First-principles data

1. CoCuAu₈ (Cmmm): GGA-PBEsol (remark: not the ground state) lowest optical phonon at the zone centre (negative if imaginary) 50.77 cm⁻¹